Calculated properties

With TASK, we obtain for substitutional titanium on the bismuth site (Ti_Bi) in BiCrS3 (No. 2) (1 out of 6) a cell spin magnetic moment of 19 μ_B and a max. atomic spin moment ms of 3.452 μ_B.

Calculations on the (11-20) facet of Ti4CuGaN2 (No. 187) (7.4 Å thick layer) with r²SCAN yield a mean density of states in a window of roughly ±0.2 eV centred on EF of 0.614 states/eV per atom.

Calculations on CdZn5O6 (No. 8) with r²SCAN yield an enthalpy of formation of -1.56 eV/atom.

With TPSS, we obtain for a sheet of Hf3ZrS8 a CBM depth below vacuum of 5.17 eV.

Calculations on CoPtZn2 (No. 225) with GGA-PBEsol yield a mean density of states in a window of roughly ±0.2 eV centred on EF of 0.489 states/eV per atom, a Fermi velocity averaged over the Fermi surface of 4.364 10⁵ m/s, a GH of 64.09 GPa, a VRH-averaged elastic modulus E of 173.2 GPa, a C11 of 233.0 GPa and a C12 of 175.4 GPa.

With SevenNet-0 (machine-learned potential), we obtain for a neutral S vacancy (next to 2 Cr and 1 Ta) in Ta2CrS6 (C2/m) (36-atom cell, from the pure elements) (remark: doubtful: it includes the strain energy of another functional's geometry) an energy of formation of 1.85 eV.

With GGA-PBEsol, we obtain for a freestanding sheet of Cu2MoSe4 an E_vac − E_VBM of 5.21 eV.

Calculations on substitutional tin on the aluminum site (Sn_Al) (site 1 of 2) in Zn3Al2Se6 (No. 146) (1 out of 8) with optB86b-vdW (remark: doubtful: the moment doesn't fit the electron count, so bands are partly filled on this k-mesh) yield a cell spin magnetic moment of 0.786 μ_B and a max. atomic spin moment ms of 0.147 μ_B.

With r²SCAN+D3(BJ)-ATM, we obtain for TaMoO4 (No. 109) a volume of 11.4 Å³ per atom.

With r²SCAN+rVV10, we obtain for Sc2CF2 (No. 164) (remark: doubtful: it includes the strain energy of another functional's geometry) an enthalpy of formation of -2.75 eV/atom.

With r²SCAN, we obtain for substitutional indium on the tin site (In_Sn) in Sc3Pd2NiSn3 (No. 157) (1 out of 9) a cell parameter a of 7.439 Å, a c-axis length of 3.500 Å, an average distance from the dopant site to its 4 nearest neighbors of 2.736 Å and a ΔV_atom/V_atom of -0.230 %.

Calculations on Hf4CoAg (P4/mmm) with GGA-PBEsol yield a compression modulus of 134 GPa.

With vdW-DF3-opt1, we obtain for substitutional tungsten on the tantalum site (W_Ta) (10-fold site) in Ta3S2 (No. 139) (1 out of 15) a mean density of states in a window of roughly ±0.4 eV centred on EF of 0.499 states/eV per atom.

Calculations on a neutral Ca vacancy in CaMgF4 (C2/c) (24-atom cell) with r²SCAN+D3(BJ) yield a cell spin magnetic moment of 0.000 μ_B and a max. atomic spin moment ms of 0.488 μ_B.

With r²SCAN, we obtain for a neutral Pt vacancy (5-fold site) in Ba2Pt3AuGa4 (P-4m2) (30-atom cell) a mean density of states in a window of roughly ±0.4 eV centred on EF of 0.498 states/eV per atom.

With LDA, we obtain for the (001) facet of pyrite-type PbO2 (5.4 Å thick layer) an E_vac − E_VBM of 7.69 eV.